Calculated properties

r²SCAN run on Mg16Co15PtGe16 [I-42m] finished: maximum on-site magnetic moment = 0.58 Bohr magnetons, saturation magnetisation μ_0M_s = 0.00 T, unsigned degree of spin polarisation at EF = 1 %
r²SCAN run on Zr2CoSi2 [C2/m] finished: maximum on-site magnetic moment = 0.92 Bohr magnetons, saturation magnetisation μ_0M_s = 0.00 T, unsigned degree of spin polarisation at EF = 0.00 %, E(lowest non-FM order) − E(FM) = -11 meV per magnetic atom
r²SCAN run on Mn4Co3 [I4/mmm] finished: maximum on-site magnetic moment = 3.28 Bohr magnetons, saturation magnetisation μ_0M_s = 0.00 T, unsigned degree of spin polarisation at EF = 0.00 %, E(lowest non-FM order) − E(FM) = -80 meV per magnetic atom
r2SCAN+rVV10 run on Fe2Ni3 [I4/mmm] finished: maximum on-site magnetic moment = 2.95 Bohr magnetons, saturation magnetisation μ_0M_s = 1.65 T, unsigned degree of spin polarisation at EF = 55 %, E(lowest non-FM order) − E(FM) = 31 meV per magnetic atom; vs expt.: Fe0.4Ni0.6 (alloy, Fm-3m): saturation moment per atom 1.45 μB
r2SCAN+U run on Sc11CrW12O48 [P2/m] finished: maximum on-site magnetic moment = 2.49 Bohr magnetons, saturation magnetisation μ_0M_s = 0.00 T, E(lowest non-FM order) − E(FM) = -1 meV per magnetic atom
r2SCAN+rVV10 run on Nb3SiTe6 [Pnma] (remark: the magnetic order is undecided) finished: maximum on-site magnetic moment = 0.17 Bohr magnetons, saturation magnetisation μ_0M_s = 0.02 T, unsigned degree of spin polarisation at EF = 8 %, E(lowest non-FM order) − E(FM) = 0.0 meV per magnetic atom
r2SCAN+U run on NiGaCrO4 [P4122] finished: maximum on-site magnetic moment = 2.43 Bohr magnetons, saturation magnetisation μ_0M_s = 0.00 T, E(lowest non-FM order) − E(FM) = -8 meV per magnetic atom
r2SCANh run on Al7HfTa16O48 [Fmmm] finished: maximum on-site magnetic moment = 0.24 Bohr magnetons, saturation magnetisation μ_0M_s = 0.01 T
r²SCAN run on ErZr2Fe9 [R-3m] (remark: 4f moments left out) finished: maximum on-site magnetic moment = 2.66 Bohr magnetons, saturation magnetisation μ_0M_s = 1.22 T, unsigned degree of spin polarisation at EF = 33 %, E(lowest non-FM order) − E(FM) = 116 meV per magnetic atom
r2SCAN+rVV10 run on CaIr [R-3m] finished: maximum on-site magnetic moment = 0.58 Bohr magnetons, saturation magnetisation μ_0M_s = 0.18 T, unsigned degree of spin polarisation at EF = 29 %, E(lowest non-FM order) − E(FM) = 5 meV per magnetic atom
r²SCAN run on Co3Pd4 [C2/m] finished: maximum on-site magnetic moment = 2.24 Bohr magnetons, saturation magnetisation μ_0M_s = 0.92 T, unsigned degree of spin polarisation at EF = 66 %, E(lowest non-FM order) − E(FM) = 63 meV per magnetic atom
r²SCAN run on AgMnF5 [C2/c] finished: maximum on-site magnetic moment = 2.63 Bohr magnetons, saturation magnetisation μ_0M_s = 0.36 T, unsigned degree of spin polarisation at EF = 100 %, E(lowest non-FM order) − E(FM) = 12 meV per magnetic atom
r2SCAN+rVV10 run on Zr3Se3S [Cm] (remark: the magnetic order is undecided) finished: maximum on-site magnetic moment = 0.12 Bohr magnetons, saturation magnetisation μ_0M_s = 0.02 T, unsigned degree of spin polarisation at EF = 4 %, E(lowest non-FM order) − E(FM) = 2 meV per magnetic atom
r2SCAN+rVV10 run on Gd4C2I5 [C2/m] (remark: the magnetic order is undecided) finished: maximum on-site magnetic moment = 7.03 Bohr magnetons, saturation magnetisation μ_0M_s = 0.00 T, unsigned degree of spin polarisation at EF = 0.00 %, E(lowest non-FM order) − E(FM) = -18 meV per magnetic atom
r2SCANh run on La7Ti8VSb8O48 [P312] (remark: the magnetic order is undecided) finished: maximum on-site magnetic moment = 1.71 Bohr magnetons, saturation magnetisation μ_0M_s = 0.02 T
r2SCAN+rVV10 run on Hg8Zn3RhSe12 [P1] finished: maximum on-site magnetic moment = 1.44 Bohr magnetons, saturation magnetisation μ_0M_s = 0.00 T, E(lowest non-FM order) − E(FM) = -53 meV per magnetic atom
HSE06 run on Gd2TiO5 [Pnma] (remark: the magnetic order is undecided) finished: maximum on-site magnetic moment = 6.89 Bohr magnetons, saturation magnetisation μ_0M_s = 0.00 T, E(lowest non-FM order) − E(FM) = -2 meV per magnetic atom
r²SCAN run on WHg7As16 [P1] (remark: the magnetic order is undecided) finished: maximum on-site magnetic moment = 0.65 Bohr magnetons, saturation magnetisation μ_0M_s = 0.02 T, unsigned degree of spin polarisation at EF = 23 %, E(lowest non-FM order) − E(FM) = 1 meV per magnetic atom
r²SCAN run on Mo7Cr [R-3m] finished: maximum on-site magnetic moment = 1.87 Bohr magnetons, saturation magnetisation μ_0M_s = 0.00 T, unsigned degree of spin polarisation at EF = 0.00 %, E(lowest non-FM order) − E(FM) = -92 meV per magnetic atom
r2SCAN+rVV10 run on InVCl3 [R-3] finished: maximum on-site magnetic moment = 2.41 Bohr magnetons, saturation magnetisation μ_0M_s = 0.00 T, E(lowest non-FM order) − E(FM) = -25 meV per magnetic atom
r²SCAN run on LuScSi [I4/mmm] finished: maximum on-site magnetic moment = 0.22 Bohr magnetons, saturation magnetisation μ_0M_s = 0.12 T, unsigned degree of spin polarisation at EF = 41 %, E(lowest non-FM order) − E(FM) = 10 meV per magnetic atom
r2SCAN+rVV10 run on Hg7Cd24PdTe32 [Cmm2] (remark: the magnetic order is undecided) finished: maximum on-site magnetic moment = 0.67 Bohr magnetons, saturation magnetisation μ_0M_s = 0.01 T, E(lowest non-FM order) − E(FM) = 0.0 meV per magnetic atom
r2SCANh run on NaV3O7 [P1] finished: maximum on-site magnetic moment = 1.46 Bohr magnetons, saturation magnetisation μ_0M_s = 0.00 T, E(lowest non-FM order) − E(FM) = -4 meV per magnetic atom
r2SCAN+U run on Mn7SiO12 [I41/acd] finished: maximum on-site magnetic moment = 4.21 Bohr magnetons, saturation magnetisation μ_0M_s = 1.61 T, E(lowest non-FM order) − E(FM) = 17 meV per magnetic atom